Computed values

Mn2Ga2Sn (P-3m1), (10-10) surface, 7.5 Å film
functional: r2SCAN meta-GGA
E_surf: 0.8 J/m²

V5Cr (Cmmm, orthorhombic), (100) face, 10.4-Å-thick slab
functional: DFT (PBEsol)
E_surf: 2.8 J/m²

HfIrAl2 (Cmcm, orthorhombic), (010) face, 4.8-Å-thick slab
functional: PET-OMat-S (machine-learned potential)
E_surf: 1.7 J/m²

CsReCl6 (R-3, rhombohedral), (11-20) face, 9.3-Å-thick slab
functional: DFT (PBEsol)
E_surf: 0.0 J/m²

TiTaW2 (F-43m, cubic), (110) face, 9.0-Å-thick slab
functional: AM05
remark: doubtful: it includes the strain energy of another functional's geometry
E_surf: 3.0 J/m²

Pd2NiTe2 (Ibam, orthorhombic), (010) face, 5.6-Å-thick slab
functional: r²SCAN+rVV10
E_surf: 0.5 J/m²

ZrMoN2 (Pnma, orthorhombic), (010) face, 4.5-Å-thick slab
functional: HSE06 hybrid DFT
remark: doubtful: it includes the strain energy of another functional's geometry
E_surf: 2.5 J/m²

K2CdSbH (P2_1/m, monoclinic), (100) face, 21.2-Å-thick slab
functional: DFT-LDA
E_surf: 0.3 J/m²

Li2MgTiO4 (I-4m2, tetragonal), (100) face, 10.1-Å-thick slab
functional: r²SCAN+D3(BJ)-ATM
E_surf: 1.1 J/m²

InGa4P2As3 (I-4m2), (100) surface, 8.0 Å film
functional: DFT (PBEsol)
E_surf: 0.7 J/m²

Cd4S3Te (Cm, monoclinic), (010) face, 4.2-Å-thick slab
functional: DFT (PBEsol)
E_surf: 0.3 J/m²

CsRbTlSb (Imm2, orthorhombic), (100) face, 4.6-Å-thick slab
functional: MS-B86bl
remark: doubtful: it includes the strain energy of another functional's geometry
E_surf: 0.1 J/m²